Calculated properties

Pd4Zr3 [No. 148], r²SCAN geometry by LAK => average Fermi velocity 3.19 ×10⁵ m/s
Co2YSi2 [No. 139], r²SCAN geometry by HSE06 => average Fermi velocity 7.81 ×10⁵ m/s
La3Os [Pnma], r2SCAN structure, axes c < a < b by HSE06 => average Fermi velocity 2.34 ×10⁵ m/s
Ga9Ni13 [No. 12], structure optimized with r2SCAN, axes chosen so that a > c > b by r2SCAN + spin-orbit coupling => average Fermi velocity 3.30 ×10⁵ m/s
LiCaSi2 [Pnma], r2SCAN structure, axes b < a < c by LAK => average Fermi velocity 4.60 ×10⁵ m/s
PdCaSi [No. 14], r2SCAN-optimized geometry with lattice parameters b < a < c by HSE06 => average Fermi velocity 5.24 ×10⁵ m/s
Bi2Zr [No. 58], r²SCAN geometry, c < a < b setting by LAK (remark: without dispersion, so weakly bound layers or chains may lie too far apart) => average Fermi velocity 3.80 ×10⁵ m/s
Li2Sb [No. 190], r²SCAN geometry by PBEsol => average Fermi velocity 8.26 ×10⁵ m/s
BaZnGe [P63/mmc], r2SCAN structure by HSE06 => average Fermi velocity 5.18 ×10⁵ m/s
RuLu [No. 221], r²SCAN geometry by r2SCAN => average Fermi velocity 7.69 ×10⁵ m/s
Ir3Hf [No. 221], r²SCAN geometry by PBEsol => average Fermi velocity 5.80 ×10⁵ m/s
Pd2MgCa2 [No. 71], r²SCAN geometry, a < b < c setting by r2SCAN + spin-orbit coupling => average Fermi velocity 7.61 ×10⁵ m/s
Al5Mo [No. 182], r²SCAN geometry by HSE06 => average Fermi velocity 8.46 ×10⁵ m/s
Sc2Ru12P7 [P-6], r2SCAN structure by LAK => average Fermi velocity 2.45 ×10⁵ m/s
CuBaAs [No. 194], r²SCAN geometry by PBEsol (remark: without dispersion, so weakly bound layers or chains may lie too far apart; it has a gap, or nearly one, in some functional, so may be no metal) => average Fermi velocity 4.23 ×10⁵ m/s
YGe3 [No. 63], r²SCAN geometry, c < a < b setting by LAK => average Fermi velocity 9.16 ×10⁵ m/s
Au4Sc [No. 87], r²SCAN geometry by r2SCAN => average Fermi velocity 7.67 ×10⁵ m/s
B33 NiZr, r2SCAN-optimized geometry with lattice parameters a < c < b by PBEsol (remark: the lattice has imaginary phonons at 295 K in one or more functionals) => average Fermi velocity 4.03 ×10⁵ m/s
D0a Cu3Ti, r2SCAN-optimized geometry with lattice parameters a < c < b by LAK => average Fermi velocity 3.51 ×10⁵ m/s
TlLi [No. 221], r²SCAN geometry by PBEsol => average Fermi velocity 13.3 ×10⁵ m/s
La2Te5 [No. 63], r2SCAN-optimized geometry with lattice parameters a < c < b by r2SCAN + spin-orbit coupling (remark: without dispersion, so weakly bound layers or chains may lie too far apart) => average Fermi velocity 13.8 ×10⁵ m/s
RhSi [No. 62], r2SCAN-optimized geometry with lattice parameters b < a < c by r2SCAN + spin-orbit coupling => average Fermi velocity 3.62 ×10⁵ m/s
Rh2SrGe2 [No. 139], r²SCAN geometry by HSE06 => average Fermi velocity 8.55 ×10⁵ m/s
FeTaP [No. 62], r2SCAN-optimized geometry with lattice parameters b < a < c by r2SCAN + spin-orbit coupling => average Fermi velocity 2.60 ×10⁵ m/s